First-principles data

* a-InGaZnO4 obtained at a quenching rate of 3 K ps⁻¹, In atom (bonded to 6 O at 2.14 to 2.34 Å), undefected host, quenched structure no. 2: HSE06 on r2SCAN geometries (remark: such values missed their lab check, which had only other elements; a learned potential made the glass) quadrupole coupling C_Q of ¹¹⁵In 207 MHz